First-principles data

Compound; System; Method; Remark; Φ_Bn(P↑) − Φ_Bn(P↓), averaged over both interfaces [eV]; Excess energy of the P↑ state over the P↓ state [J/m²]; First-order offset voltage applied to the top electrode to make P_up and P_down equally stable [V]
a shorted capacitor of wurtzite Al0.67Sc0.33N (0001) between Ti-ended TiN(111) electrodes; 8 cation planes thick, ordered alloy with zigzag chains of the rarer cation, rock-salt TiN strained to fit the film, abrupt single-domain model, with Hf in place of all the outermost cations at its top interface; r²SCAN+rVV10; "not checked against measurements; the electrode is strained by up to 5.6%"; -0.60; -0.82; 0.37
polar o-phase (Pca21) Hf₀.₅Zr₀.₅O₂ (001) layer between two grounded Si-terminated CoSi₂ (001) contacts; 8 cation planes thick, ordered alloy, fluorite-type CoSi2 strained to fit the film, abrupt single-domain model, polarization counted from cubic fluorite, with 1/2 O added for each outermost cation at its top interface; r²SCAN+rVV10; "not checked against measurements; the electrode is strained by up to 5.1%"; -0.88; 0.03; -0.03